C (space group Fd-3m), Se on C's site, net spin 1 μB at charge +1 and 0 μB at charge 0 / DD-r2SCAN (remark: such values missed their lab check) / full width at half maximum of the emission band at 0 K for electron capture at charge +1 0.31 eV / emission FWHM at 0 K for hole capture in charge state 0 0.34 eV
baddeleyite (zirconium oxide), Sb_Zr, total magnetic moment 1 μB for q = 0 and 0 μB for q = -1 / hybrid DFT (HSE06) (remark: one charge is never the lowest (negative U); the host also self-traps holes; such values missed their lab check) / emission FWHM at 0 K for hole capture in charge state -1 0.53 eV
tetragonal rutile stannic oxide, Ag_Sn, total magnetic moment 2 μB for q = -1 and 1 μB for q = -2 / HISS (remark: such values missed their lab check) / emission FWHM at 0 K for hole capture in charge state -2 0.53 eV
zinc-blende GaP (space group F-43m), Mo on Ga's site, net spin 2 μB at charge +1 and 1 μB at charge 0 / hybrid DFT (HSE06) (remark: such values missed their lab check) / full width at half maximum of the emission band at 0 K for electron capture at charge +1 0.12 eV / emission FWHM at 0 K for hole capture in charge state 0 0.12 eV
monoclinic HfO2 (space group P21/c), S on O's site next to a vacancy of O, on the O site with 3 Hf neighbours at a mean 2.08 Å and the O site with 3 Hf neighbours at a mean 2.08 Å, net spin 0 μB at charge +2 and 1 μB at charge +1, in a metastable form at charge +1 / DD-r2SCAN (remark: it has rearranged away from the named sites; the host also self-traps holes; such values missed their lab check) / emission FWHM at 0 K for hole capture in charge state +1 0.50 eV
beta-silicon nitride (space group P63/m), O_i-O_i associate, total magnetic moment 1 μB for q = -1 and 0 μB for q = -2 / hybrid DFT (HSE06) (remark: such values missed their lab check) / full width at half maximum of the emission band at 0 K for electron capture at charge -1 0.58 eV / emission FWHM at 0 K for hole capture in charge state -2 0.57 eV
diamond cubic silicon, As_Si-Cl_i associate, net spin moment: 1 μB for charge +1, 0 μB for charge 0, metastable defect configuration for charge +1 / hybrid DFT (HSE06) (remark: it has rearranged away from the named sites; one charge is never the lowest (negative U); such values missed their lab check) / full width at half maximum of the emission band at 0 K for electron capture at charge +1 0.16 eV
wurtzite aluminum nitride, V_Al-V_N associate, net spin moment: 1 μB for charge +1, 0 μB for charge 0, metastable defect configuration for charge 0 / hybrid DFT (HSE06) (remark: such values missed their lab check) / full width at half maximum of the emission band at 0 K for electron capture at charge +1 0.57 eV
cubic Y2O3 (space group Ia-3), N on O's site, net spin 1 μB at charge 0 and 0 μB at charge -1 / DFT (r2SCAN) (remark: the host also self-traps holes; such values missed their lab check) / emission FWHM at 0 K for hole capture in charge state -1 0.49 eV
α-Al2O3 (space group R-3c), Pt on Al's site, net spin 1 μB at charge -2 and 0 μB at charge -3 / DD-r2SCAN (remark: one charge is never the lowest (negative U); such values missed their lab check) / full width at half maximum of the emission band at 0 K for electron capture at charge -2 0.58 eV / emission FWHM at 0 K for hole capture in charge state -3 0.60 eV
h-BN (space group P63/mmc), interstitial H, net spin 1 μB at charge 0 and 0 μB at charge -1 / HISS (remark: one charge is never the lowest (negative U); such values missed their lab check) / full width at half maximum of the emission band at 0 K for electron capture at charge 0 0.76 eV / emission FWHM at 0 K for hole capture in charge state -1 0.57 eV
HfZrO4 (HZO) (space group Pc), Rh_Hf, net spin moment: 0 μB for charge -3, 1 μB for charge -4, metastable defect configuration for charge -3 / HISS (remark: it has rearranged away from the named sites; a lower electronic state was found; one charge is never the lowest (negative U); the host also self-traps holes; such values missed their lab check) / emission FWHM at 0 K for hole capture in charge state -4 0.50 eV
4H-SiC (space group P63mc), Y on Si's site, on the quasi-cubic site of Si, net spin 1 μB at charge 0 and 0 μB at charge -1 / DD-r2SCAN (remark: such values missed their lab check) / full width at half maximum of the emission band at 0 K for electron capture at charge 0 0.38 eV / emission FWHM at 0 K for hole capture in charge state -1 0.33 eV
low quartz (silicon dioxide), Ga_Si-Zr_Si associate, total magnetic moment 1 μB for q = 0 and 0 μB for q = -1 / hybrid DFT (HSE06) (remark: the pair isn't bound at some charges; such values missed their lab check) / full width at half maximum of the emission band at 0 K for electron capture at charge 0 0.66 eV
hexagonal lanthanum(III) oxide (space group P-3m1), Ti_La, total magnetic moment 0 μB for q = -1 and 1 μB for q = -2 / DD-r2SCAN (remark: the spin is unsure; a lower electronic state was found; the host also self-traps holes; such values missed their lab check) / emission FWHM at 0 K for hole capture in charge state -2 0.46 eV